TASK gives N on O's site with added F near the interface of amorphous HfO2 on amorphous In2O3 (0.6 Å into the amorphous In2O3 from interface 1) (remark: one site in one model; the glass itself may hold the carrier; the defect moves or rebonds away from this site; an unsure charge correction; its depth differs with its charge; the same calculation in HSE06 missed its lab check) a defect level (+4/-2) above E$_V$ of a-In$_2$O$_3$ of 1.56 eV.